First-principles data

Zr₈Au(100) surface [I4/mmm], 4.8 Å thick film
functional: DFT (r2SCAN)
density of states within about 0.2 eV of the Fermi level: 1.603 states/eV per atom

Al₇As₆Sb [R3m]
functional: DFT (PBEsol)
computed widest gap near the Fermi level: 0.423 eV
computed gap between filled and empty levels: 0.423 eV